DFT results

Sr2ScOsO6 (I4/m) | r²SCAN | density: 6.59 g/cm³ | energy above competing phases: -100 meV/atom | cohesive energy: 6.07 eV/atom
K2Os3O8 (C2/m) | r2SCAN+rVV10 | density: 6.97 g/cm³ | cohesive energy: 5.19 eV/atom | states at Fermi level: 0.21 per eV per atom
Ti2NCl2 (P-3m1) | GGA-PBE | density: 3.47 g/cm³ | energy above competing phases: -49 meV/atom | cohesive energy: 5.41 eV/atom | states at Fermi level: 0.31 per eV per atom
ScBe2C2 (P63/mmc) | r²SCAN | density: 3.17 g/cm³ | cohesive energy: 5.65 eV/atom | states at Fermi level: 0.426 per eV per atom
ZnBe2MoN4 (Pmn21) | r²SCAN | density: 4.95 g/cm³ | cohesive energy: 4.93 eV/atom
Ca2Ni3As4 (P4mm) | r²SCAN | density: 5.83 g/cm³ | energy above competing phases: 24 meV/atom | cohesive energy: 4.03 eV/atom | states at Fermi level: 0.52 per eV per atom
CsNiI3 (Pm-3m) | r2SCAN+U | density: 5.24 g/cm³ | energy above competing phases: 87 meV/atom
Mn2HfIn (Fm-3m) | r²SCAN | density: 9.59 g/cm³ | energy above competing phases: 96 meV/atom | cohesive energy: 3.88 eV/atom | states at Fermi level: 0.81 per eV per atom
Sc3PdGa5 (P-62m), no spin | r²SCAN | density: 6.27 g/cm³ | cohesive energy: 4.17 eV/atom | states at Fermi level: 0.262 per eV per atom
Na4Mo5O16 (I4/mmm) | r²SCAN | density: 4.55 g/cm³ | energy above competing phases: 53 meV/atom | cohesive energy: 5.26 eV/atom | states at Fermi level: 0.14 per eV per atom
Na2GeWO6 (P21/c) | r²SCAN | density: 6.33 g/cm³ | energy above competing phases: 55 meV/atom | cohesive energy: 5.23 eV/atom
AgRuF6 (P42/mcm) | r2SCAN+rVV10 | density: 5.00 g/cm³ | energy above competing phases: -70 meV/atom | cohesive energy: 3.75 eV/atom
GdPdIn (P-62m) | r²SCAN | density: 9.43 g/cm³ | energy above competing phases: -44 meV/atom | cohesive energy: 4.37 eV/atom | states at Fermi level: 0.56 per eV per atom
GaCr3Se6 (P31m) | GGA-PBE | density: 4.97 g/cm³ | energy above competing phases: 92 meV/atom | cohesive energy: 3.53 eV/atom | states at Fermi level: 0.20 per eV per atom
HgAuSCl (P21/m) | r2SCAN+D3 | density: 7.47 g/cm³ | energy above competing phases: 35 meV/atom
NaHg2InTe4 (I-42m) | r2SCAN+rVV10 | density: 6.03 g/cm³ | energy above competing phases: 36 meV/atom | cohesive energy: 2.32 eV/atom
AgFeOF2 (Pmma) | r2SCAN+U | density: 6.00 g/cm³ | energy above competing phases: 52 meV/atom
CsLaZn3Te5 (R3m) | r²SCAN | density: 5.36 g/cm³ | cohesive energy: 3.03 eV/atom
sodium trifluoroberyllate (NaBeF3) (Pm-3m) | r²SCAN | density: 3.41 g/cm³ | energy above competing phases: 172 meV/atom | cohesive energy: 4.66 eV/atom
Li2SO4·H2O (P21) | GGA-PBE | density: 1.96 g/cm³ | energy above competing phases: 8 meV/atom | cohesive energy: 4.28 eV/atom [measured: density 2.06 g/cm³ (given as specific gravity)]
Ti3TaP4 (R3m) | r²SCAN | density: 5.95 g/cm³ | energy above competing phases: 35 meV/atom | cohesive energy: 5.65 eV/atom | states at Fermi level: 0.65 per eV per atom
NaC8 (P2/m) | r2SCAN+rVV10 | density: 2.03 g/cm³ | cohesive energy: 6.95 eV/atom | states at Fermi level: 0.235 per eV per atom
LiGdMg4Cu2 (Immm) | r²SCAN | density: 4.04 g/cm³ | energy above competing phases: 46 meV/atom | cohesive energy: 2.60 eV/atom | states at Fermi level: 0.53 per eV per atom
La2NiAu (Pmma) | r²SCAN | density: 8.76 g/cm³ | energy above competing phases: 17 meV/atom | cohesive energy: 4.55 eV/atom | states at Fermi level: 0.79 per eV per atom